First-principles data

Within HSEsol, TiCu₃Ag₅ (Imm2) is found to have a calculated electronic band gap of 0.0 eV.
Measurements on bulk Au (Fm-3m) find a band gap of 0 eV (a metal, no gap). The (11-20) surface of Au (Fm-3m) (10.3 Å film) was studied in DFT (PBEsol), where its calculated electronic band gap equals 0.0 eV.
Within DFT (PBEsol), NiAuZn₃ (P2₁/m) is found to have a calculated electronic band gap of 0.0 eV.
Within HISS, HfTa (Pm-3m) is found to have a calculated electronic band gap of 0.0 eV.
Within DFT-LDA, the (001) surface of CaTiF6 (Fm-3m) (8.2 Å film) is found to have a calculated electronic band gap of 4.9 eV.
Within r²SCAN+D3(BJ)-ATM+SOC, the (001) face of KGaH₂ (Cmcm) (d_slab = 4.5 Å) is found to have a calculated electronic band gap of 1.7 eV.
Gd2Ge2O7 (C2/m) was studied in r²SCAN+SOC, where its calculated electronic band gap equals 4.4 eV.
The (010) face of Cu₃BiS₄ (Pmn2₁) (d_slab = 13.0 Å) was studied in HSE06 hybrid DFT, where its calculated electronic band gap equals 0.0 eV.
The (100) face of Fe₂Co₅Si (Pbam) (d_slab = 12.0 Å) was studied in HSE06 hybrid DFT, where its calculated electronic band gap equals 0.0 eV.
Within HSE06 hybrid DFT, PtAu₃In₂ (C2/m) is found to have a calculated electronic band gap of 0.0 eV.
Within HSE06 hybrid DFT, Co₃Ni (I4/mmm) is found to have a calculated electronic band gap of 0.0 eV.
Within HSE06 hybrid DFT, the (100) face of SrB₂C₂ (I4/mcm) (d_slab = 10.8 Å) is found to have a calculated electronic band gap of 1.8 eV.